1. amorphous Al$_{2}$O$_{3}$ bearing 7.2 fluorine atoms per square nanometer, surface Al atom (bonded to 4 O and F, and to O of the adsorbate; 1.9 Å below the adsorbate-free surface's top heavy atom) beside intact adsorbed CO2, surface concentration Γ = 0.90 nm⁻²: PBEsol ΔSCF on r2SCAN+rVV10 geometries (remark: its lab check passed, but had no case like this; one small patch, and a learned potential made the glass; the surface is metastable, as it has a lower form) core-level Al 2p3/2 binding-energy shift (relative to the substrate's own line) 0.90 eV